When the adsorbed product of the step TiCl4 → TiCl3* + Cl* on bare TiN(100) surface (adsorbed at a surface density of 0.86 × 10¹⁴ per cm²) is calculated with r2SCAN on r2SCAN+rVV10 geometries (remark: not fully relaxed in its magnetic state; the product may have lower forms), the Φ_(surface+adsorbate) is 4.10 eV.
When the adsorbed product of the step SiH3(NiPr2) → SiH3* + NiPr2* on W(110), with half a layer of O in threefold hollows (2×1) (coverage 0.88 per nm²) is calculated with r2SCAN on r2SCAN+rVV10 geometries (remark: the product may have lower forms), the Φ_(surface+adsorbate) is 4.38 eV.
We ran r2SCAN on r2SCAN+rVV10 geometries on intact adsorbed SiF2 on clean Mo(110) (adsorbed at a surface density of 0.89 × 10¹⁴ per cm²) and found that its Φ_(surface+adsorbate) is 5.01 eV.
When intact adsorbed pyridine on clean Pt(111) (adsorbed at a surface density of 0.94 × 10¹⁴ per cm²) is calculated with r2SCAN on r2SCAN+rVV10 geometries, the Φ_(surface+adsorbate) is 4.68 eV.
When the adsorbed product of the step MoO2Cl2 → MoO2Cl* + Cl* on bare Ag(111) (coverage 0.87 per nm²) is calculated with r2SCAN on r2SCAN+rVV10 geometries (remark: the product may have lower forms), the Φ_(surface+adsorbate) is 5.15 eV.
We ran r2SCAN on r2SCAN+rVV10 geometries on reacted SiH2Cl2 (split into SiH (on Ta), H (on Ta) and 2 × Cl (on Ta)) on clean Ta(110) (adsorbed at a surface density of 0.81 × 10¹⁴ per cm²) (remark: other products may be lower) and found that its Φ_(surface+adsorbate) is 4.68 eV.
When intact adsorbed SiMe3(NEt2) on Ru(0001) surface with a monolayer of hydrogen adsorbed at fcc hollow sites (adsorbed at a surface density of 0.99 × 10¹⁴ per cm²) is calculated with r2SCAN on r2SCAN+rVV10 geometries (remark: at best metastable, as a reacted form is lower), the Φ_(surface+adsorbate) is 4.62 eV.
When reacted Br2 (split into 2 × Br (on Co)) on clean Co(0001) (adsorbed at a surface density of 1.19 × 10¹⁴ per cm²) is calculated with r2SCAN on r2SCAN+rVV10 geometries (remark: other products may be lower), the Φ_(surface+adsorbate) is 4.86 eV.
We ran r2SCAN on r2SCAN+rVV10 geometries on intact adsorbed HfCp(NMe2)3 on clean Al(111) (adsorbed at a surface density of 0.91 × 10¹⁴ per cm²) and found that its Φ_(surface+adsorbate) is 2.53 eV.
When intact adsorbed Si2Cl6 on TaN(100) (cubic, clean, distorted) (adsorbed at a surface density of 0.65 × 10¹⁴ per cm²) is calculated with r2SCAN on r2SCAN+rVV10 geometries (remark: the thin slab distorts; the surface is metastable, as it has a lower form; partly dissociated, with a bond stretched by over 18%), the Φ_(surface+adsorbate) is 4.19 eV.